monoclinic BiBO<sub>3</sub> in P2<sub>1</sub>/c; HSE06; magnetic moment: 0.0 Bohr magnetons per atom
rhombohedral BaAg<sub>2</sub>Zn in R-3m; r²SCAN; magnetic moment: 0.0 Bohr magnetons per atom
tetragonal Mg<sub>2</sub>ZnGa<sub>2</sub> in I4/mmm; r²SCAN; magnetic moment: 0.0 Bohr magnetons per atom
IrNbO2Cl4 in C2/m; r²SCAN+rVV10; magnetic moment: 0.0 Bohr magnetons per atom